Calculated properties

Within PBE, InLi3O2 (indium lithium oxide) (space group R-3m) is found to have a mass density of 2.951 g/cm3, a mean nearest-neighbour distance of 1.928 Å, a lattice constant a of 6.108 Å, a cell length c of 8.758 Å and an average Li-site bond length (2 nearest neighbors) of 1.821 Å.
Within PBE, cubic ClCsO4 (under uniaxial strain of -0.5% in the [110] direction) is found to have a mass density of 2.925 g/cm3, a mean nearest-neighbour distance of 1.790 Å, a shortest Cl nearest-neighbour distance of 1.466 Å and a largest Cl–ligand distance in the first coordination shell of 1.467 Å. Experiment gives unstrained ClCsO4 (orthorhombic, Pnma) a density of 3.327 g/cm³ (277 K).
Within r2SCAN, ScLuAl2O6 (scandium lutetium aluminum oxide) (space group P21/c) is found to have a mass density of 5.526 g/cm3, a mean nearest-neighbour distance of 1.843 Å, a lattice constant a of 8.313 Å, a b-axis lattice constant of 5.164 Å, a cell length c of 5.185 Å and an angle between the a and c axes of the conventional cell of 92.97 deg.
Within PBEsol, GaAlP2 (gallium aluminum phosphide) (space group P3m1) is found to have a mass density of 3.253 g/cm3, a mean nearest-neighbour distance of 2.358 Å, a lattice constant a of 3.844 Å, a cell length c of 6.328 Å and an average P-site bond length (4 nearest neighbors) of 2.360 Å.
Sc2AlP3 (scandium aluminum phosphide) (space group P-6m2) was studied in PBE, where its mass density equals 3.164 g/cm3, its mean nearest-neighbour distance equals 2.626 Å, its lattice constant a equals 3.684 Å, its cell length c equals 9.368 Å and its average P-site bond length (6 nearest neighbors) equals 2.639 Å.
TaNb2C3 (tantalum niobium carbide) (space group P-3m1) was studied in PBE, where its mass density equals 9.931 g/cm3, its mean nearest-neighbour distance equals 2.233 Å, its lattice constant a equals 3.165 Å, its cell length c equals 7.762 Å and its average C-site bond length (6 nearest neighbors) equals 2.239 Å.
Within PBE, ZrSi2Nb2N5 (space group R3m) is found to have a mass density of 6.637 g/cm3, a mean nearest-neighbour distance of 2.065 Å, a lattice constant a of 2.927 Å, a cell length c of 40.78 Å and an average Si-site bond length (6 nearest neighbors) of 2.000 Å.
CuGe3SSe3 (space group R3m) was studied in PBE, where its mass density equals 5.578 g/cm3, its mean nearest-neighbour distance equals 2.644 Å, its lattice constant a equals 3.855 Å, its cell length c equals 38.20 Å and its average Cu-site bond length (6 nearest neighbors) equals 2.655 Å.
GeN4Ni2Zr (space group Cm) was studied in PBEsol, where its mass density equals 4.636 g/cm3, its mean nearest-neighbour distance equals 1.857 Å, its lattice constant a equals 10.03 Å, its b-axis lattice constant equals 5.128 Å, its cell length c equals 5.580 Å and its angle between the a and c axes of the conventional cell equals 122.7 deg.
Mn3Pd2Ni2 (space group R3m) was studied in PBE (remark: not the ground state; doubtful), where its mass density equals 9.254 g/cm3, its mean nearest-neighbour distance equals 2.560 Å, its lattice constant a equals 2.642 Å, its cell length c equals 44.09 Å and its average Mn-site bond length (12 nearest neighbors) equals 2.587 Å.
potassium nitrite (space group Imm2) was studied in PBEsol, where its mass density equals 1.918 g/cm3, its mean nearest-neighbour distance equals 1.644 Å, its lattice constant a equals 4.071 Å, its b-axis lattice constant equals 5.793 Å, its cell length c equals 6.250 Å and its average K-site bond length (7 nearest neighbors) equals 2.820 Å. Experiment gives KNO2 (phase not stated) a density of 1915 kg/m³, or 1.915 g/cm³ (298 K).
K2LiOs2O6 (potassium lithium osmium oxide) (space group R-3) was studied in PBE, where its mass density equals 5.971 g/cm3, its mean nearest-neighbour distance equals 2.158 Å, its lattice constant a equals 5.429 Å, its cell length c equals 18.36 Å and its average K-site bond length (11 nearest neighbors) equals 2.926 Å.
Within PBEsol, Cd5Se4Te (space group I-4m2) is found to have a mass density of 5.684 g/cm3, a mean nearest-neighbour distance of 2.660 Å, a lattice constant a of 4.372 Å, a cell length c of 30.74 Å and an average Cd-site bond length (4 nearest neighbors) of 2.673 Å.
Within rev-vdW-DF2, Ge2InSbTe5 (space group P-3m1) (P-3m1-ordered, unlike-pair fraction 33%) is found to have a mass density of 6.308 g/cm3, a mean nearest-neighbour distance of 2.932 Å, a lattice constant a of 4.239 Å and a cell length c of 34.50 Å. In experiments on Ge2InSbTe5 (trigonal, P-3m1), the density is 6.4356 g/cm³ (X-ray density from lattice parameters).
Within PBE, Y2ScBN4 (space group Pmm2) is found to have a mass density of 4.290 g/cm3, a mean nearest-neighbour distance of 1.946 Å, a lattice constant a of 3.656 Å, a b-axis lattice constant of 4.849 Å, a cell length c of 6.322 Å and an average B-site bond length (3 nearest neighbors) of 1.873 Å.
Within PBE, YScInN3 (yttrium scandium indium nitride) (space group P-3m1) (P-3m1-ordered, unlike-pair fraction 0%) is found to have a mass density of 6.142 g/cm3, a mean nearest-neighbour distance of 2.341 Å, a lattice constant a of 3.343 Å and a cell length c of 16.24 Å.
Within PBEsol, cubic TiS2 (space group Fd-3m) (+0.75% biaxial strain in the (001) plane) is found to have a mass density of 3.320 g/cm3, a mean nearest-neighbour distance of 2.405 Å, a shortest Ti nearest-neighbour distance of 2.405 Å, a largest Ti–ligand distance in the first coordination shell of 2.412 Å and a (001) out-of-plane strain of -0.701 %. Experimentally, unstrained TiS2 (P-3m1) has a density of 3.22 g/cm³ (293 K).
Bi4O3Te3 (space group C2) was studied in PBE+D3(BJ), where its mass density equals 8.098 g/cm3, its mean nearest-neighbour distance equals 2.436 Å, its lattice constant a equals 12.61 Å, its b-axis lattice constant equals 4.078 Å, its cell length c equals 11.86 Å and its angle between the a and c axes of the conventional cell equals 121.6 deg.
Within PBEsol, AsB2Ga2Sb3 (space group Pm) is found to have a mass density of 5.801 g/cm3, a mean nearest-neighbour distance of 2.285 Å, a lattice constant a of 6.543 Å, a b-axis lattice constant of 3.895 Å, a cell length c of 6.754 Å and an angle between the a and c axes of the conventional cell of 90.05 deg.
Within PBEsol, BeCdZnSe3 (space group P3m1) is found to have a mass density of 5.249 g/cm3, a mean nearest-neighbour distance of 2.364 Å, a lattice constant a of 3.956 Å, a cell length c of 9.892 Å and an average Be-site bond length (4 nearest neighbors) of 2.328 Å.
Within PBE, Ge2O6W (space group C222) is found to have a mass density of 3.805 g/cm3, a mean nearest-neighbour distance of 1.797 Å, a lattice constant a of 5.698 Å, a b-axis lattice constant of 11.83 Å, a cell length c of 5.504 Å and an average W-site bond length (4 nearest neighbors) of 1.804 Å.
NbAl5 intermetallic (space group R-3c) was studied in PBE, where its mass density equals 3.846 g/cm3, its mean nearest-neighbour distance equals 2.755 Å, its lattice constant a equals 5.053 Å, its cell length c equals 26.69 Å and its average Nb-site bond length (12 nearest neighbors) equals 2.847 Å.
Within PBEsol, Sc2AlN3 (scandium aluminum nitride) (space group Immm) is found to have a mass density of 4.275 g/cm3 and a mean nearest-neighbour distance of 2.125 Å.
NbMoN2 (niobium molybdenum nitride) (space group P-3m1) was studied in PBE, where its mass density equals 8.616 g/cm3, its mean nearest-neighbour distance equals 2.197 Å, its lattice constant a equals 2.894 Å, its cell length c equals 5.764 Å and its average Nb-site bond length (6 nearest neighbors) equals 2.225 Å.